First-principles data

Calculations on O hopping along Ge(for Si⁴⁺)-BH(for O)-Si⁴⁺ in amorphous SiO2, model C (across 46: Si-O-Si 162°) with PET-MAD (a learned potential) yield a formation energy with respect to the atom in crystalline silicon of 0.724 eV and a reaction energy of the hop of -1.71 eV.
With HSE06 + SOC, we obtain for the C-for-Si substitution in layer 4 of a-Ti₀.₆₂(Si,Ge)0.38/Si₀.₅Ge₀.₅ interface sample 3 (site 1, NN: 2 Ge + 2 Si) a segregation energy E_seg from the bulk of 0.0517 eV and a change in electron barrier height (ΔΦB,n) of -0.0792 eV.
Calculations on the In-doped a-Ti₀.₅₀(Si,Ge)0.50/Si₀.₅Ge₀.₅ contact (sample 4, dopant on Ge site 3 in plane 4, with 1 Ge and 3 Si neighbors) with HSE06 + SOC yield a segregation energy E_seg from the bulk of -0.425 eV and a change in electron barrier height (ΔΦB,n) of 0.528 eV.
Calculations on the second configuration of the (101̄3) grain boundary in ruthenium with sulfur substituted at the open site with PET-MAD (a learned potential) yield a segregation energy normalised per defect of 0.116 eV, a boundary energy γ of 0.999 J/m2 and an excess volume of 0.782 Å.
With r2SCAN, we obtain for substitutional Sb on Si site 1 (1 Ni and 3 Si neighbors) in layer 1 of the a-Ni₀.₅₀Si₀.₅₀/Si interface (sample 4) a ΔV on dopant incorporation of 8.12 Å³, an energy retained once the dopant has been removed of 0.00070 eV and an absolute residual volume change after dopant removal of 0.32 Å³.
With PET-MAD (a learned potential), we obtain for W Σ5(310) GB + 2 B_i (sites 1, 2) in a ×2 cell a segregation energy normalised per defect of -3.02 eV, a boundary energy γ of -0.899 J/m2 and an excess volume of 0.649 Å.
With PET-MAD (a learned potential), we obtain for the C-doped Ru (112̄2) grain boundary (dopant at interstitial position 1, large- and small-volume Ru sites both vacant) a segregation energy normalised per defect of -0.557 eV and an excess volume of 1.13 Å.
Calculations on oxygen on W(110), after 100 L of O2 at 350 K with kinetic Monte Carlo on the mean of r2SCAN and BEEF-vdW yield an oxygen coverage of 0.98 ML.
With CCSD(T) (PySCF, jul-cc-pV(D+d)Z), we obtain for the insertion reaction of SnHF with the H₃Sn–NH₂ σ bond a BE of the complex of 115.97 kJ/mol, an insertion barrier relative to separated reactants of 0.69 kJ/mol and an overall reaction energy of -88.09 kJ/mol.
Calculations on the B-doped a-Ti₀.₃₃Si₀.₆₇/Si contact (sample 4, dopant on Si site 4 in plane 5, with 4 Si neighbors) with r2SCAN yield a ΔV on dopant incorporation of -9.28 Å³, an energy retained once the dopant has been removed of 0.0021 eV and an absolute residual volume change after dopant removal of 0.070 Å³.
Calculations on Pt diffusion (q = +1) along Si⁴⁺–O–Si⁴⁺ in a-SiO₂ (model A, crossing 18, ∠Si–O–Si = 132°) with PET-MAD (a learned potential) yield a reaction energy of the hop of 0.421 eV and a migration energy of 0.897 eV.
Calculations on oxygen chemisorbed on a one-atom-thick rhenium overlayer on osmium on the (111) face of platinum with HSE06 (our DFT code, free layers: 2, layers: 4) yield an adsorption energy E_ads of O at 1/4 monolayer of -3.70 eV, a ΔE_ads(O, 1/4 → 1/2 ML) of -3.62 eV, a differential O adsorption energy from 1/2 to 1 ML of -3.28 eV and a ΔΦ at 1/4 ML of -0.01 eV.
Calculations on the insertion of GaI into H3Sn-SnH3 with CCSD(T) at the basis limit yield an insertion barrier relative to separated reactants of 96.37 kJ/mol, an overall reaction energy of -37.55 kJ/mol and a singlet-triplet energy difference of the attacking reactant of 303.50 kJ/mol.
With LDA (CP2K, unrelaxed, minimal basis), we obtain for the Cu Σ3(111) grain boundary (structure 2, 12-fold supercell) with O at interstitial site 1 a specific resistance of 0.2296 fΩ m².
With r2SCAN, we obtain for the Cu Σ5(210) GB with a vacancy at its large-volume site (2× supercell) a segregation energy normalised per defect of 0.136 eV, a boundary energy γ of 1.74 J/m2, an excess volume of 0.700 Å and a specific resistance of 0.2963 fΩ m².
Calculations on Si hopping along Si¹⁺-Si¹⁺-O at a Si(110)/SiO2 interface, model A (entry 61: Si-Si 2.31 Å, Si-O-Si 150°) at -0.1% strain with r2SCAN (CP2K, on a learned potential's structure, mesh: 2) yield a formation energy with respect to the atom in crystalline silicon of 4.36 eV and a reaction energy of the hop of -2.24 eV.
Calculations on oxygen on a monolayer of Re on Pt(111) at +3% strain with PET-MAD (a learned potential) yield an adsorption energy E_ads of O at 1/4 monolayer of -5.12 eV, a ΔE_ads(O, 1/4 → 1/2 ML) of -4.81 eV, a differential O adsorption energy from 1/2 to 1 ML of -3.85 eV and a frequency of the oxygen vibration normal to the surface at 1/4 ML coverage of 482 cm-1.
Calculations on a Σ = 3 (112) molybdenum grain boundary decorated with oxygen at both interstitial void 2 and the compressed substitutional site in a cell enlarged 2-fold with PET-MAD (a learned potential) yield a segregation energy normalised per defect of -1.94 eV, a boundary energy γ of -1.97 J/m2 and an excess volume of 0.676 Å.
Calculations on chemisorbed oxygen on Au(111) with PET-MAD (a learned potential) yield an adsorption energy E_ads of O at 1/4 monolayer of -0.774 eV, a ΔE_ads(O, 1/4 → 1/2 ML) of -0.172 eV, a differential O adsorption energy from 1/2 to 1 ML of 1.41 eV and a frequency of the oxygen vibration normal to the surface at 1/4 ML coverage of 360 cm-1.
Calculations on In for Si in plane 4 (site 4, with 1 Ti and 4 Si as neighbours) at a contact of amorphous Ti0.50Si0.50 on Si, sample 11 with PET-MAD (a learned potential, unrelaxed) yield a segregation energy E_seg from the bulk of -0.381 eV.
Calculations on a Σ19(116) grain boundary in Cu with C in hole 1 and S in hole 2 and C for its roomy atom with PET-MAD (a learned potential) yield a segregation energy normalised per defect of -0.733 eV, a boundary energy γ of -0.11 J/m2 and an excess volume of 0.936 Å.
With PET-MAD (a learned potential), we obtain for interfacial Bi in -0.5%-strained Si(001)/SiO₂ (hop path Si⁰→Si³⁺→O, model A, entry #1: r(Si–Si) = 2.39 Å, θ(Si–O–Si) = 118°) a reaction energy of the hop of -0.112 eV and a migration energy of 0.534 eV.
With PET-MAD (a learned potential, unrelaxed), we obtain for S for Si in plane 1 (site 5, with 6 Ti and 2 Si as neighbours) at a contact of amorphous Ti0.50Si0.50 on Si, wide sample 8 a segregation energy E_seg from the bulk of -1.60 eV.
Calculations on the B-for-Si substitution in layer 5 of a-Ti₀.₃₃(Si,Ge)0.67/Si₀.₅Ge₀.₅ interface sample 4 (site 1, NN: 1 Ge + 3 Si) with a tunnelling model on HSE06 + SOC yield a log₁₀(ρc in Ω·cm²) of -9.38.
Calculations on a Σ5(310) grain boundary in W with C in hole 1 with r2SCAN (our DFT code, relaxing) yield a segregation energy normalised per defect of -2.79 eV, a boundary energy γ of -0.403 J/m2, an excess volume of 0.414 Å and a specific resistance of 2.276 fΩ m².
Calculations on the S-doped Cu Σ5(210) GB (loose-site substitution, 2× cell) with PET-MAD (a learned potential) yield a segregation energy normalised per defect of -0.904 eV, a boundary energy γ of 0.464 J/m2 and an excess volume of 0.807 Å.
Calculations on sample 1 of the junction between amorphous Ti₀.₆₂(Si,Ge)0.38 and the underlying Si₀.₅Ge₀.₅ with one S atom in an interstice of the film (site 3, coordination shell of 2 Ti, 3 Ge and 1 Si) with PET-MAD (a learned potential, unrelaxed) yield a segregation energy E_seg from the bulk of -0.612 eV.
With PET-MAD (a learned potential), we obtain for Si hopping along C(for Si³⁺)-O-Si⁴⁺ at a Si(001)/SiO2 interface, model A (across 28: Si-O-Si 167°) a reaction energy of the hop of 4.88 eV and a migration energy of 5.60 eV.
Calculations on the Rh Σ13(320) GB + N_i (site 1) with PET-MAD (a learned potential) yield a segregation energy normalised per defect of -0.448 eV, a boundary energy γ of 1.14 J/m2 and an excess volume of 0.399 Å.
With HSE06 (VASP, unrelaxed), we obtain for the Se-doped a-Pt₀.₅₀Si₀.₅₀/Si contact (sample 1, dopant on Si site 1 in plane 1, with 4 Si neighbors) a segregation energy E_seg from the bulk of -1.49 eV and a change in electron barrier height (ΔΦB,n) of -0.663 eV.
Calculations on substitutional As on Si site 6, coordinated by 7 Ti and 2 Si, on the film side of the interface between Si and amorphous Ti₀.₅₀Si₀.₅₀ (wide sample 3) with a tunnelling model on r2SCAN (VASP, relaxed) yield a log₁₀(ρc in Ω·cm²) of -9.34.
With HSE06 (VASP, on a learned potential's structure), we obtain for the C diffusion hop along (NH)_O–Si⁴⁺–O in Si(001)/SiO₂ interface model A (around site 25, ∠Si–O–Si = 148° and 114°) a reaction energy of the hop of 2.05 eV and a migration energy of 4.55 eV.